DFT results

RPBE gives fcc Cu Σ5(310)[001] STGB (Cl on a host site at the boundary) (one Cl atom per 0.20 nm² of GB area, tension normal to the GB at 0 K, lateral lattice parameters fixed, 40-site bicrystal, minimum width 3.6 Å, GB spacing 12 Å) (remark: not checked against measurements; the boundary with Cl rearranged before its highest stress) a relative change in ideal tensile strength, (σ_max − σ_max(clean GB))/σ_max(clean GB) of -53.4 %.